Calculated properties

Formula & Symmetry & Functional & Result \\
\hline
HfTiSe$_4$ & P2/m, no. 10 & r2SCAN+rVV10 & average Bader volume per Hf atom 12.9 Å³; average Bader volume per Ti atom 9.7 Å³; average Bader volume per Se atom 29.9 Å³ \\
SrPd$_2$In & Pmma, no. 51 & r2SCAN & volume per atom 23 Å3/atom \\
ZrNb$_3$Fe$_8$ & R3m, no. 160 & r2SCAN & density of states at the Fermi level 0.85 per eV per atom \\
ThSi & Pnma, no. 62 & r2SCAN & hyperbolic window width 0.00 eV; interband ε$_2$ averaged over 800–2500 nm 46 \\
(NO$_2$)ClO$_4$ & C2/c, no. 15 & r2SCAN+rVV10 & energy separation ΔE to the next valence band 0.00 eV \\
CaHgF$_5$ & C2/c, no. 15 & r2SCAN & ⟨μ$_{spin}$(Hg)⟩ including induced moments 1 Bohr magnetons \\
ZnGeF$_6$ & Fm-3m, no. 225 & r2SCAN & ratio of bulk modulus to shear modulus 2.54; longitudinal acoustic velocity 6.33 km/s; shear-wave speed c$_s$ 3.22 km/s; mean sound speed 3.60 km/s; θ$_{Debye}$ 448 K; κ$_{min}$ 1.2 W/(m·K) \\
C$_{20}$H$_{32}$O$_6$ & C2, no. 5 & r2SCAN+rVV10 & energy separation ΔE to the next valence band 0.01 eV \\
SrSnS$_2$ & Pmn2$_1$, no. 31 & r2SCAN+rVV10 & conduction-band effective mass 0.28 mₑ \\
Sc$_5$FeZn$_4$ & P4/mmm, no. 123 & r2SCAN & bare plasma frequency ω$_{pl}$ 3.61 eV; square root of the mean-square Fermi velocity 3.30 ×10⁵ m/s; ρ$_{0λ}$ product 13.7 ×10⁻¹⁶ Ω m²; minimum plasma energy ħω_p 1.75 eV; largest principal plasma frequency 4.25 eV; ρ$_{0λ}$ along the best axis 10.3 ×10⁻¹⁶ Ω m² \\
EuTiO3Br & C2/m & HSE06 & theoretical band gap E$_g$ 2.6 eV \\
V$_8$Al$_3$ & C2/m, no. 12 & r2SCAN & net magnetic moment μ 0.0 μB per atom \\